DFT results

crystal & space group & system & functional & result \\
\hline
niobium vanadium telluride (Nb₂VTe₄) & C2/m & (101) surface plane, slab: large & BEEF-vdW, on RPBE's structures & adsorption energy of H by BEEF-vdW 0.43 eV \\
pyrite-type osmium dioxide (100) & - & slab: large & BEEF-vdW, on RPBE's structures & adsorption energy of H by BEEF-vdW -0.34 eV; adsorption energy of S by BEEF-vdW 0.00 eV; adsorption energy of H less that of S by BEEF-vdW -0.34 eV \\
HfTi₂CN₂ (001) & Immm & - & BEEF-vdW, on RPBE's structures & adsorption energy of H by BEEF-vdW 0.10 eV \\
silver scandium tin telluride (Ag₄ScSn₃Te₈) & R-3m & (01-12) surface plane, slab: large & BEEF-vdW, on RPBE's structures & adsorption energy of H by BEEF-vdW 0.37 eV \\
NbSiP & P4/nmm & (001) surface, slab: large & BEEF-vdW, on RPBE's structures & adsorption energy of H by BEEF-vdW -0.28 eV \\
yttrium indium arsenide (YInAs) & P4/nmm & (001) surface plane, slab: large & BEEF-vdW, on RPBE's structures & adsorption energy of H by BEEF-vdW 0.57 eV; adsorption energy of CO by BEEF-vdW -0.54 eV; adsorption energy of H less that of CO by BEEF-vdW 1.10 eV \\
palladium lead boride (Pd₆Pb₂B) & Fm-3m & (111) surface plane, slab: large & BEEF-vdW, on RPBE's structures & adsorption energy of H by BEEF-vdW -0.15 eV; adsorption energy of S by BEEF-vdW -0.92 eV; adsorption energy of H less that of S by BEEF-vdW 0.77 eV \\
titanium niobium gallium germanide (Ti₃NbGaGe₇) & Pmm2 & (001) surface plane & BEEF-vdW, on RPBE's structures & adsorption energy of H by BEEF-vdW 0.07 eV; adsorption energy of N by BEEF-vdW 0.07 eV; adsorption energy of H less that of N by BEEF-vdW 0.00 eV \\
palladium indium boride (Pd₆In₂B) & Fm-3m & (111) surface plane, slab: large & BEEF-vdW, on RPBE's structures & adsorption energy of H by BEEF-vdW -0.38 eV; adsorption energy of CO by BEEF-vdW -1.03 eV; adsorption energy of H less that of CO by BEEF-vdW 0.64 eV \\
pyrite-type iridium oxide (111) & - & - & BEEF-vdW, on RPBE's structures & adsorption energy of H by BEEF-vdW -0.88 eV; adsorption energy of S by BEEF-vdW -0.18 eV; adsorption energy of H less that of S by BEEF-vdW -0.70 eV \\
ruthenium rhodium arsenide (RuRh₇As₄) & P-43m & (111) surface plane, slab: large & BEEF-vdW, on RPBE's structures & adsorption energy of H by BEEF-vdW -0.25 eV; adsorption energy of S by BEEF-vdW -0.99 eV; adsorption energy of H less that of S by BEEF-vdW 0.73 eV \\
CmN (100) & Fm-3m & slab: large & BEEF-vdW, on RPBE's structures & adsorption energy of H by BEEF-vdW 0.04 eV \\
samarium rhodium boride (SmRh₄B₄) & P4₂/nmc & (001) surface plane & BEEF-vdW, on RPBE's structures & adsorption energy of H by BEEF-vdW -0.50 eV; adsorption energy of CH3 by BEEF-vdW 0.23 eV; adsorption energy of H less that of CH3 by BEEF-vdW -0.73 eV \\
intermetallic MgAg₆In (201) & P4/mmm & - & BEEF-vdW, on RPBE's structures & adsorption energy of H by BEEF-vdW 0.30 eV; adsorption energy of Cl by BEEF-vdW -1.29 eV; adsorption energy of H less that of Cl by BEEF-vdW 1.59 eV \\
yttrium indium bismuth arsenide (Y₄InBi₃As) & P4/nmm & (001) surface plane, slab: large & BEEF-vdW, on RPBE's structures & adsorption energy of H by BEEF-vdW 0.72 eV; adsorption energy of CO by BEEF-vdW -0.63 eV; adsorption energy of H less that of CO by BEEF-vdW 1.35 eV \\